Calculated properties

| crystal | space group | system | method | remark | result |
|---|---|---|---|---|---|
| Ba2H3Br | P-3m1 | O substituting for H (12-fold site), 16.7% O | HSE | doubtful: the moment doesn't fit the electron count, so bands are partly filled on this k-mesh | calculated widest gap near the Fermi level 3.017 eV; calculated gap between filled and empty levels 0.000 eV; net spin moment of the cell 0.875 μB; largest spin moment on one atom 0.566 μB |
| BaSrSnS4 | P21/m, No. 11 | - | HSE | - | formation energy -1.54 eV per atom |